fluorinated wurtzite ZnO(10-10), with 11.9 F per nm², reaction Zn(CH3CN)* + CH3CN(g) → Zn(CH3CN)2* at a top Zn atom (originally bonded to 4 F and 1 O), 1.34 nm² cell; rev-vdW-DF2//r2SCAN+rVV10 (remark: not checked against measurements; the surface is metastable, as it has a lower form); ligand uptake energy (negative = exothermic): -0.74 eV
bare Mo(110), reaction MoO2(acac)2 → C10H13MoO6* + H* (by C-H scission; MoO2(acac)2 = bis(acetylacetonato)dioxomolybdenum) at a full inhibitor layer of acetic acid (bound by AcOH → C2H3O* + O* + ½ H2; 3.9 per nm²), 1.54 nm² cell; r2SCAN+rVV10 (remark: not checked against measurements); transition-state level, with the zero of energy at the separated reactants: 0.38 eV; activation barrier from the adsorbed state: 3.60 eV; ΔE‡ shift of the TS level by the inhibitor (inhibited − uninhibited, best site on each): 6.92 eV; ΔE_r for forming the adsorbed products from the non-interacting reactants: 0.06 eV
Ti(NMe2)4 adsorbed on β-Si3N4(0001) with 6.0 OH and 6.0 NH per nm², coverage 0.67 per nm², reacted: TiC8H25N4 (with H from the surface, on O); ωB97M-V//r2SCAN+rVV10 (remark: not checked against measurements; the surface is metastable, as it has a lower form; other products may be lower); adsorption energy with surface reaction, referenced to the gas-phase molecule (exothermic negative): -1.61 eV
GaP, V_{P}, charge +2, spin 1/2, about C3v symmetry; PBEsol on HSE06 geometries (remark: this charge is never the stable one); integrated spin density summed over all Ga sites: 0.74 electrons; integrated spin density summed over all P sites: 0.26 electrons
gaseous SnI2⁺, doublet, rearranged, cation of: tin diiodide; ωB97X-D3(BJ); stockholder (Hirshfeld) charge on Sn: 0.65 e; q_Hirshfeld per I atom: 0.18 e; net Hirshfeld spin population at the Sn site: 0.00; Hirshfeld spin population per I atom: 0.50
HCOOH on Si(100)(2×1) with a single NH2 and a single H on each dimer, the NH2 groups aligned on one side of the row, coverage 0.85 per nm², reacted: 1 of its O on 1 Si, its C on 1 Si, inserted into a surface bond, and in the surface 1 Si-Si bond opened; r2SCAN+rVV10 (remark: not checked against measurements; other products may be lower); adsorption energy with surface reaction, referenced to the gas-phase molecule (exothermic negative): -1.02 eV
tetragonal (P42/nmc) HfO2 with Sc on 12.5% of the cation sites and compensating vacancies on 3.12% of the O sites, stress-free, one quasi-random Hf28Sc4O62 cell; r2SCAN (remark: not checked against measurements; the tetragonal cell is distorted, and is tetragonal only on average); mean optical dielectric constant: 4.65
amorphous Al2O3 with 7.2 OH per nm², C atom (bonded to H, C and N; one of 2 alike) of intact adsorbed 1,3-dimethylimidazol-2-ylidene, coverage 0.90 per nm²; r2SCAN on r2SCAN+rVV10 geometries (remark: one small patch, and a learned potential made the glass; the surface is metastable, as it has a lower form); ground-state QTAIM charge of C: 0.47 e; Bader charge of C with the core hole (hole charge included): -0.79 e; Bader electrons gained by the adsorbate upon core-hole creation (overestimates the charge transfer): 0.10; initial-state C 1s CLS range over like atoms (max − min): 0.06 eV
triclinic ordered GeSe0.75S0.25 (space group #2), C_{S}, an ordered alloy; HSE06 (remark: may be too deep; a charge may not be stable; a less sure level); acceptor level (0/−) above E_v: 0.29 eV; acceptor level (0/−) below E_c: 1.18 eV
Pbcn ZrO2 (100) slab in vacuum (6 cation layers), indexed on a 5.0 × 5.6 × 5.2 Å cell, at -1.5% biaxial strain, bare; r2SCAN+rVV10 (remark: not checked against measurements; the Pbcn crystal isn't quite a minimum; the film left that phase as it relaxed, and what it became depends on the search); ⟨d_M–O⟩ for surface μ_2-O: 1.98 angstrom; average Bader charge on surface O atoms bonded to 2 cations: -1.21 e; ⟨d_M–O⟩ for surface μ_4-O: 2.27 angstrom; average Bader charge on surface O atoms bonded to 4 cations: -1.39 e
gas-phase ion-pair formation e⁻ + SiH3(NsBu2) → SiH3⁻ + NsBu2⁺ (rearranged) + e⁻; ωB97M-V//ωB97X-D3(BJ) (remark: not checked against measurements); E_th (thermochemical, 0 K): 6.80 eV
S diffusion along the Σ5(310)[001] STGB in fcc Ag; RPBE (remark: the same calculation in r2SCAN missed its lab check; may depend on the cell's width); E_m^[1-30] (S interstitial/interstitialcy): 0.62 eV
gaseous GeCl2(OH2), name: aquadichlorogermanium; binary-encounter-Bethe (BEB) theory on Hartree-Fock orbitals with an ωB97M-V threshold (remark: not checked against measurements); σ_ion (total, electron impact, 70 eV): 11.8 Å²; σ_ion (total, electron impact, 100 eV): 11.3 Å²; σ_ion (total, electron impact, 200 eV): 8.76 Å²; σ_ion (total, electron impact, 500 eV): 5.05 Å²; σ_ion (total, electron impact, 1000 eV): 3.04 Å²
a-InGaZnO4 obtained at a quenching rate of 3 K ps⁻¹, Zn atom (neighbours O at 1.94, 2.00, 2.01 and 2.16 Å; H at 1.69 Å; nearest metal Zn at 2.90 Å; 1.69 Å from the defect) at interstitial H (charge 0; as H on metal; nearest metals Zn at 1.7 Å, Ga at 2.1 Å, Zn at 2.8 Å, Ga at 3.2 Å and In at 3.4 Å); LAK on r2SCAN geometries (remark: a learned potential made the glass; this form is never the stable one in HSE06); spin-up minus spin-down s-electron count in the atomic PAW sphere: -0.003 electrons; p component of the local spin magnetization in the PAW sphere: 0.011 electrons; d-orbital spin population in the atom's PAW sphere: 0.086 electrons
amorphous HfO2 film surface with an areal OH density of 6.7/nm², reaction [C5H7O2]* + Hf(OtBu)4 → OtBu* + [C5H7O2]Hf(OtBu)3* (Hf(OtBu)4 = tetrakis(tert-butoxo)hafnium) at a full inhibitor layer of acetylacetone (enol) (bound by Hacac + OH* → C5H7O2* + H2O; 3.3 per nm²), less one molecule per cell,, 1.19 nm² cell; ωB97M-V//r2SCAN+rVV10 (remark: not checked against measurements; an unconfirmed saddle; one patch of a glass that a learned potential made); transition-state level, with the zero of energy at the separated reactants: 0.80 eV
cyclo[CH2CH2CH2CH2CH2CH]* + * → cyclo[CH2CH2CH2CH2CHCH]* + H* over Cu(111); RPBE//rev-vdW-DF2; forward activation barrier from the adsorbed reactant: 0.88 eV
the gas-phase dissociative ionization e⁻ + Zr(NHMe)(OMe)3 → Zr(OMe)3⁺ + NHMe + 2 e⁻; B2GP-PLYP-D3(BJ)//ωB97X-D3(BJ) (remark: not checked against measurements); E_th (thermochemical, 0 K): 9.72 eV
amorphous SiO2 with 4.1 OH per nm², carrying the product of O-H* + Mo(PhEt)2 → O-Mo(PhEt)(PhEt·H)*, reaction Mo(PhEt)(PhEt·H)* + H2 → MoH(PhEt)* + PhEt·H2, 1.45 nm² cell, gas at 10 Pa; transition-state theory on ωB97M-V//r2SCAN+rVV10 (remark: not checked against measurements; one patch of a glass that a learned potential made; the precursor's own reaction is doubtful; the slab has a lower form; with estimated vibrations); Arrhenius activation energy for desorption of the gaseous product at 250 °C: 1.07 eV; log10 of the desorption rate constant of the gaseous product in s⁻¹ at 250 °C: 8.2
Ti on Hf's site in a stack of monoclinic HfO2(010) between Mo(110) electrodes with 5.6 more O per nm², 3.2 Å from the electrode's outer plane at interface 1, in the monoclinic HfO2, at a site bonded to 7 O, 9.4×10¹³ per cm²; PBEsol (remark: one site in one model; not checked against measurements); formation energy at the electrode's Fermi level (against hcp Ti and hcp Hf): 1.28 eV
W(OH)Cl4 adsorbed on the Si-terminated (112) surface of tetragonal WSi2; optB88-vdW//rev-vdW-DF2 (remark: the same calculation in rev-vdW-DF2 missed its lab check; the surface itself rearranges; some starts fell apart, so it may be short-lived); energy of formation from W(s), HCl(g), H2O(g) and H2(g): -4.12 eV
Al-incorporated HfO2/SiO2 on Si(001), O atom (bonded to 1 Si at 1.63 Å, 1 Al at 1.82 Å and 1 Hf at 2.23 Å; 0.2 Å into the amorphous HfO2 from the SiO2/HfO2 interface nearest the channel's lower face) in a stack; r2SCAN ΔSCF on HSE06 geometries (remark: atoms' shifts narrowly missed their lab check; one small model of the interface; includes this model's interface dipole); shift in oxygen 1s binding energy from the average for atoms inside the amorphous SiO2 layer atop the channel: 0.47 eV
clean Si(001)-2×1, neutral As atom on Si's site, 2.36 nm² cell; RPBE//r2SCAN+rVV10 (remark: r2SCAN+rVV10 missed its lab check); E(layer 6) − E(layer 9): -0.12 eV
HF/Rh(111), clean surface, coverage 1.01 per nm², intact; r2SCAN+rVV10; total Bader charge summed over the adsorbate atoms, net of nuclear charge: -0.04 e; ΔWF on adsorption: 0.05 eV
the gas-phase dissociative electron attachment e⁻ + MoOCl2 → MoCl2⁻ + O; r2SCAN-D4//ωB97X-D3(BJ) (remark: not checked against measurements); E_th (thermochemical, 0 K): 4.44 eV